PET-OMat-S (machine-learned potential) gives NiAgCu₃ (R3m, no. 160) an incompressibility of 138 GPa.
MACE-MPA-0 (machine-learned potential) predicts that Ba2SiS4 (P21/m) has an incompressibility of 30 GPa.
DFT-PBEsol gives Cs₄ZnCd₃As₄ (I4̄2m, no. 121) an incompressibility of 21 GPa.
DFT-PBEsol gives Sr₆S₅Se (C2/m, no. 12) an incompressibility of 52 GPa.
DFT-r2SCAN gives Cr₂AuSe₄ (Fd3̄m, no. 227) an incompressibility of 80 GPa.
MACE-MPA-0 (machine-learned potential) gives Ni₃AuSn₆ (R3̄m, no. 166) an incompressibility of 82 GPa.
DFT-PBEsol gives TaRuAu (I4mm) an incompressibility of 231 GPa.
DFT-PBEsol gives Y₄ScSe₄ (I4/m, no. 87) an incompressibility of 75 GPa.
MACE-MPA-0 (machine-learned potential) predicts that Ba2PbPdO4 (I4/mmm) has an incompressibility of 76 GPa.
DFT-PBEsol predicts that Ti₂WB₂ (P4/mbm, no. 127) has an incompressibility of 245 GPa.
PET-OMat-S (machine-learned potential) predicts that BiAsS3 (Pnma) has an incompressibility of 18 GPa.
PET-OMat-S (machine-learned potential) gives Ti₃Pd₂PtGe₂Si (Amm2, no. 38) an incompressibility of 158 GPa.
DFT-PBEsol predicts that Hf4GeC2P (P-6m2) has an incompressibility of 176 GPa.
DFT-HSE06 gives Sc₉ZrIn₂ (P4/mmm, no. 123) an incompressibility of 65 GPa.
HSEsol predicts that Co₅Cu₂Al₇ (P4/mmm, no. 123) has an incompressibility of 183 GPa.
SevenNet-l3i5 (machine-learned potential) gives CdBeZnHgTe₄ (I4̄, no. 82) an incompressibility of 42 GPa.